Calculated properties

With r²SCAN, we obtain for hexagonal GaN (P63mc) with Sb substituting for 2.78% of the N atoms (1.2×10²¹ cm⁻³) (ordered doping, neutral 3m-symmetry centers, lattice parameters constrained to those of the undoped r2SCAN crystal) (remark: not checked against measurements) an avg. NN bond length at the Sb atom of 2.351 Å, a shortest Sb nearest-neighbor distance of 2.345 Å, a longest bond distance from Sb to its first coordination shell of 2.369 Å, an off-site displacement of the antimony atom of 0.09 Å and an average nearest-neighbor distance of the replaced atom in the undoped crystal of 1.948 Å.